First-principles data

DFT (PBEsol) gives the band of the antisymmetric deformation of SiH3 bonded to Si (2 modes per cell) at the reacting site after the step Si2H6(g) → SiH3* + SiH3* (at the two atoms of one dimer (bare Si and bare C)) on Si(001)-(2×1):H surface (termination intact outside the sites involved) (lateral cell size 2.4 nm²) (remark: not checked against measurements; the product may have lower forms) an IR intensity per cell with the field normal to the surface of 3.3 km/mol. r2SCAN+rVV10 gives the band of the bend of OH bonded to Zr (mixed with the torsion of OH bonded to Si; one mode per cell) at the reacting site after the step Zr-O-H* + HfCl4 → Zr-O-HfCl3* + HCl (earlier: ZrCl4 binds at O-H and loses Cl as HCl, then H2O replaces the grafted group's Cl with OH, releasing HCl (three times)) on α-cristobalite SiO2(101) with 4.9 single silanols per nm² (1.6 nm² cell) (remark: not checked against measurements; the product may have lower forms) an IR intensity per cell with the field normal to the surface of 30 km/mol. DFT (PBEsol) predicts that the band of the antisymmetric B-H stretch of BH2 bonded to two Ge (one mode per cell) at the reacting site after the step BH3(g) → BH2* + H* (at the two atoms of one dimer (bare Ge and bare Ge)) on clean Ge(001)-2×1 (2.6 nm² cell) (remark: not checked against measurements; other bonds also changed, which the equation doesn't show; the product may have lower forms) has an IR intensity per cell with the field normal to the surface of 0.0 km/mol. r2SCAN+rVV10 gives the band of the symmetric C-H stretch of CH2 bonded to C and three Mo (one mode per cell) at the reacting site before the step Et* + H* → C2H6 (earlier: C2H6 dissociates at a bond to H) on pristine Mo(110) (lateral cell size 1.1 nm²) (remark: not checked against measurements) an IR intensity per cell with the field normal to the surface of 0.0 km/mol. rev-vdW-DF2 predicts that the band of the antisymmetric Si-N stretch of NH bonded to two Si (one mode per cell) at the reacting site before the step Mo(CO)6 → Mo(CO)5* + CO on β-phase Si3N4 (0001) surface with areal densities of 6.0 NH2/nm² and 6.0 NH/nm² (lateral cell size 1.5 nm²) (remark: not checked against measurements; less sure, as it couples to atoms that were held) has an IR intensity per cell with the field normal to the surface of 3.5 km/mol. r2SCAN+rVV10 predicts that the band of the skeletal bend at C bonded to O, two Ru and W (mixed with the skeletal bend at C bonded to O and W; skeletal bend at W bonded to five C and four Ru; the highest in wavenumber of 3 such; one mode per cell) at the reacting site before the step W(CO)5* → W(CO)4* + CO* (earlier: W(CO)6 dissociates at its bond to CO) on bare Ru(0001) (1.0 nm² cell) (remark: not checked against measurements) has an IR intensity per cell with the field normal to the surface of 17 km/mol. rev-vdW-DF2 gives the band of the bend of OH bonded to Hf (mixed with the Hf-O stretch of OH bonded to Hf; bend of OH bonded to two Hf; one mode per cell) at the reacting site before the step O-H* + SiMe3(NMe2) → O-SiMe3* + HNMe2 on a-HfO2 (6.7 OH/nm²) (lateral cell size 1.2 nm²) (remark: not checked against measurements; one small patch, and a learned potential made the glass; less sure, as it couples to atoms that were held) an IR intensity per cell with the field normal to the surface of 43 km/mol. r2SCAN+rVV10 gives the band of the torsion of OH bonded to Ga (one mode per cell) at the reacting site before the step O-H* + TiCl4 → O-TiCl3* + HCl on a-InGaZnO4 (6.9 OH/nm²) (lateral cell size 1.2 nm²) (remark: not checked against measurements; one small patch, and a learned potential made the glass) an IR intensity per cell with the field normal to the surface of 17 km/mol.